DFT results

r2SCAN gives MnCuCoAl (F-43m) an enthalpy of formation of -0.29 eV per atom.